DFT results

DFT-PBEsol run on cubic Al2Pd (space group Fm-3m, no. 225) finished: logarithmic mean energy of the phonons that couple = 17.7 meV, London penetration depth without defects = 28 nm, coherence length without defects = 4745 nm, product of λ and the phonons' mean square energy = 223 meV²
DFT (r2SCAN) run on L12 TiAl3 (space group Pm-3m) finished: logarithmic mean energy of the phonons that couple = 28.7 meV, product of λ and the phonons' mean square energy in r2SCAN = 323 meV²
DFT (r2SCAN) run on cubic SiTc2Ti (space group Fm-3m, no. 225) finished: logarithmic mean energy of the phonons that couple = 19.9 meV, London penetration depth without defects in r2SCAN = 46 nm, coherence length without defects in r2SCAN = 61 nm, spread of the superconducting gap over the Fermi surface in r2SCAN = 31 %, product of λ and the phonons' mean square energy in r2SCAN = 347 meV²
DFT-PBEsol run on tetragonal BiSbTh (space group P4/nmm, no. 129) finished: logarithmic mean energy of the phonons that couple = 9.7 meV, product of λ and the phonons' mean square energy = 33 meV²
DFT-PBEsol run on hexagonal BaPdSb (space group P-6m2, no. 187) finished: logarithmic mean energy of the phonons that couple = 8.2 meV, London penetration depth without defects = 59 nm, coherence length without defects = 733 nm, product of λ and the phonons' mean square energy = 52 meV²
DFT-PBEsol run on trigonal HIrRh2 (space group P-3m1, no. 164) finished: logarithmic mean energy of the phonons that couple = 21.4 meV, London penetration depth without defects = 29 nm, coherence length without defects = 868 nm, product of λ and the phonons' mean square energy = 373 meV²
DFT-PBEsol run on trigonal Cu2LaSb2Sr (space group P-3m1, no. 164) finished: logarithmic mean energy of the phonons that couple = 10.7 meV, product of λ and the phonons' mean square energy = 40 meV²
DFT-PBEsol run on cubic AgCu4Ti (space group F-43m, no. 216) finished: logarithmic mean energy of the phonons that couple = 17.2 meV, London penetration depth without defects = 71 nm, coherence length without defects = 54 nm, spread of the superconducting gap over the Fermi surface = 46 %, product of λ and the phonons' mean square energy = 232 meV²